{"compound": "diamond cubic Si", "space_group": "Fd3̄m", "system": "N–H defect pair (Nᵢ–Hᵢ), charge 0, C1 symmetry, local vibrational mode: the 4th highest of 4", "method": "r2SCAN", "remark": "the structure may be metastable in r2SCAN", "harmonic frequency ω [cm^-1]": 644, "harmonic vibrational frequency with the defect's ¹⁴N replaced by ¹⁵N [cm^-1]": 638}
{"compound": "the reaction MoO2Cl2* → MoOCl2* + O* on Mo/Si-terminated tetragonal MoSi2(110)", "method": "RPBE//rev-vdW-DF2", "remark": "this method puts whole depositions too far uphill", "ΔEr (each adsorbed species calculated separately) [eV]": -0.09}
{"compound": "HfSiO₄", "space_group": "I4₁/amd", "system": "H–vacancy defect pair (Hᵢ–V(O)), charge 0, spin 1/2, about Cs symmetry, nucleus: O with 1 Si at 1.62 Å and 2 Hf at 2.10 to 2.25 Å, 5.74 Å from the atom with the most spin", "method": "r2SCAN on HSE06 geometries", "remark": "this charge is never the stable one; in a test radical the isotropic part was over 25% off the all-electron value", "a_iso(¹⁷O) [MHz]": -22.5, "anisotropic part b of the ¹⁷O hyperfine interaction (A∥ = a_iso + 2b) [MHz]": -1.08}
{"compound": "Al(N(CH₃)₂)Cl₂ adsorbed at the (110) face of Al₃Ti with Al termination", "method": "optB88-vdW//rev-vdW-DF2", "remark": "the same calculation in rev-vdW-DF2 missed its lab check", "adsorption energy E_ads (negative = bound) [eV]": -2.48, "ΔE_form, energy zero set by solid Al and CH₄, NH₃, HCl and H₂ gases [eV]": -3.32}